First-principles data

Formula & Symmetry & Functional & Calculated E_g [eV] \\
\hline
K4Ni3F10 & I4/mmm & HSE06 hybrid DFT & 6.23 \\